Simulation summary

With vdW-DF2, we obtain for Ru(η5-C5H5)2 adsorbed on clean Rh(111) (not dissociated, surface concentration 1.01E14 cm-2) (remark: partly dissociated, with a bond stretched by over 18%; at best metastable, as a reacted form is lower in r2SCAN+rVV10) a shortest bond from adsorbate Ru to surface Rh of 2.53 Å.